We ran DFT-r2SCAN on CoCaRbH$_6$ in F$\bar{4}$3m and found that its formation energy is -0.37 eV/atom.